First-principles data

| Formula | Case | Functional | Distance from the Cl atom to its nearest neighbour, In (charge 0) [Å] | Displacement of the Cl atom from the lattice site (charge 0) [Å] |
|---|---|---|---|---|
| ZB indium phosphide | Cl atom occupying a P lattice site | DD-RSH-CAM | 2.55 | 1.14 |